DFT results

Task: estimate the r2SCAN result for lanthanum magnesium tin hydride (LaMgSnH) (space group P4/nmm, tetragonal).
Answer: bulk modulus K 60 GPa